* the reaction Ir(hfac)(CO)2* → Ir(hfac)(CO)* + CO* on Ir(211) precovered with 2.2 B per nm², 1.82 nm² cell, hfac: hexafluoroacetylacetonate: RPBE//rev-vdW-DF2 intrinsic activation energy of the surface step, from the adsorbed reactant 0.40 eV, TS energy vs. gas-phase reactant -1.22 eV